Within RPBE ΔSCF on r2SCAN+rVV10 geometries, a surface Ru atom (bonded to 9 Ru, and to O and C of the adsorbate; 1.2 Å below the adsorbate-free surface's top heavy atom; one of 2 alike) beside intact adsorbed CoCp(CO)2 on O(2×2)/Ru(0001) surface with hcp-site O at 1/4 ML coverage (adsorbate coverage of 0.99 per nm²) (remark: its lab check passed, but had no case like this) is found to have a Ru 3d5/2 core-electron binding energy (CEBE) from E_F on a scale anchored to one measured line of 279.81 eV and a ΔBE(Ru 3d5/2) vs. the substrate peak of -0.19 eV.